Q: What does r2SCAN give for HfTeTi$_{2}$ (#123)?
A: The magnetic moment is 0.00 μB per atom.

Q: What does r2SCAN give for C$_{4}$MoRuTh$_{4}$ (#65)?
A: The volume is 18.6 Å³ per atom.

Task: estimate the r2SCAN result for Li2BeF4 (R-3).
Answer: magnetic moment 0.00 μB per atom

Task: estimate the r2SCAN+rVV10 result for OsPRb (#129).
Answer: volume 29.9 Å³ per atom